At the r²SCAN shifted to the HSE06 gap level, BaPb3Ti4O12 in Pmm2 shows a refractive index at long wavelengths of 2.34, an electronic permittivity of 5.48, a refractive index at 589 nm of 2.43, a birefringence at long wavelengths of 0.005, a birefringence at 589 nm of 0.019 and a Abbe number of 21.
According to r²SCAN+rVV10 shifted to the HSE06 gap, Cl$_{8}$HgNa$_{3}$Tl$_{3}$ in R$\bar{3}$m, #166 has a refractive index at long wavelengths of 1.87, an electronic permittivity of 3.48, a refractive index at 589 nm of 1.92, a birefringence at long wavelengths of 0.052, a birefringence at 589 nm of 0.058 and a Abbe number of 24.
According to r²SCAN+rVV10 shifted to the HSE06 gap, InBr2Cl in Cm has a refractive index at long wavelengths of 1.95, an electronic permittivity of 3.78, a refractive index at 589 nm of 2.00, a birefringence at long wavelengths of 0.037, a birefringence at 589 nm of 0.042 and a Abbe number of 23.
At the r²SCAN shifted to the HSE06 gap level, B$_{3}$Ba$_{3}$BiO$_{9}$ in R$\bar{3}$, #148 shows a refractive index at long wavelengths of 1.87, an electronic permittivity of 3.50, a refractive index at 589 nm of 1.91, a birefringence at long wavelengths of 0.032, a birefringence at 589 nm of 0.038 and a Abbe number of 34.